Calculated properties

Task: estimate the DFT-r2SCAN result for SrPdIn (space group Pnma).
Answer: density ρ 6.86 g/cm3, decomposition energy ΔEd (compound minus competing phases) -16 meV per atom, energy of cohesion 3.48 eV/atom and N(EF) 0.49 per eV per atom